Task: estimate the r²SCAN with spin–orbit coupling result for Sr2MgBi2 [Cmc2_1, orthorhombic] (remark: The undoped crystal's own electrons and holes change the coefficient by 10 μV/K or more up to 10¹⁸ per cm³ at 600 K and up to 10¹⁹ at 900 K, and the second set's often at heavier doping and lower temperature too. Those values hang on the gap, and on giving electrons and holes the same relaxation time. r2SCAN usually makes a gap too narrow. HSE06 gives these bands a gap of 0.47 eV).
Answer: undoped carriers of each sign (300 K) 2.2e+14 per cm³, undoped carriers of each sign (600 K) 1.3e+17 per cm³ and undoped carriers of each sign (900 K) 1.6e+18 per cm³

Task: estimate the HSE06 with spin–orbit coupling result for Cu2HgIn2S5 [Cm, monoclinic].
Answer: undoped carriers of each sign (600 K) 1.4e+16 per cm³ and undoped carriers of each sign (900 K) 3.1e+17 per cm³

Task: estimate the HSE06 with spin–orbit coupling result for ScInSe2 [R3m].
Answer: undoped carriers of each sign (300 K) 1e+16 per cm³, undoped carriers of each sign (600 K) 1e+18 per cm³ and undoped carriers of each sign (900 K) 6.9e+18 per cm³

Q: What does HSE06 with spin–orbit coupling give for TaO2 (tantalum dioxide) [Pbca, orthorhombic]?
A: The undoped carriers of each sign (300 K) is 4.8e+15 per cm³, the undoped carriers of each sign (600 K) is 1.6e+18 per cm³ and the undoped carriers of each sign (900 K) is 1.4e+19 per cm³.

Q: What does HSE06 with spin–orbit coupling give for bismuthinite (bismuth sulfide)?
A: The undoped carriers of each sign (900 K) is 2.5e+16 per cm³.

Q: What does HSE06 with spin–orbit coupling give for La5GaSe8 [I-4]?
A: The undoped carriers of each sign (900 K) is 3.6e+15 per cm³.

Task: estimate the HSE06 with spin–orbit coupling result for PtSi3As2 [P1].
Answer: undoped carriers of each sign (600 K) 2.1e+16 per cm³ and undoped carriers of each sign (900 K) 6.4e+17 per cm³

Task: estimate the r²SCAN with spin–orbit coupling result for TiRuGe [Ima2, orthorhombic] (remark: The undoped crystal's own electrons and holes change the coefficient by 10 μV/K or more up to 10²¹ per cm³ at 300 K, up to 10²¹ at 600 K and up to 10²¹ at 900 K, and the second set's often at heavier doping and lower temperature too. Those values, of which some even have their sign reversed, hang on the overlap, and on giving electrons and holes the same relaxation time. HSE06 gives these bands no gap).
Answer: undoped carriers of each sign (300 K) 1.2e+21 per cm³, undoped carriers of each sign (600 K) 1.4e+21 per cm³ and undoped carriers of each sign (900 K) 1.7e+21 per cm³

Q: What does r²SCAN with spin–orbit coupling give for LaPdScTe3 [P2_1/m, monoclinic] (remark: The undoped crystal's own electrons and holes change the coefficient by 10 μV/K or more up to 10²⁰ per cm³ at 300 K, up to 10²⁰ at 600 K and up to 10²⁰ at 900 K, and the second set's often at heavier doping and lower temperature too. Those values, of which some even have their sign reversed, hang on the overlap, and on giving electrons and holes the same relaxation time. r2SCAN can close a real gap. HSE06 gives these bands no gap)?
A: The undoped carriers of each sign (300 K) is 6.9e+19 per cm³, the undoped carriers of each sign (600 K) is 9.6e+19 per cm³ and the undoped carriers of each sign (900 K) is 1.4e+20 per cm³.

Task: estimate the HSE06 with spin–orbit coupling result for Ir6Sn5B2 [P-62m, hexagonal].
Answer: undoped carriers of each sign (300 K) 7.9e+20 per cm³, undoped carriers of each sign (600 K) 8.6e+20 per cm³ and undoped carriers of each sign (900 K) 9.6e+20 per cm³

Task: estimate the r²SCAN with spin–orbit coupling result for beta-gallium(II) sulfide.
Answer: undoped carriers of each sign (900 K) 9.6e+14 per cm³

Task: estimate the HSE06 with spin–orbit coupling result for PtAu2F6 [P2_1/c, monoclinic].
Answer: undoped carriers of each sign (900 K) 5.4e+16 per cm³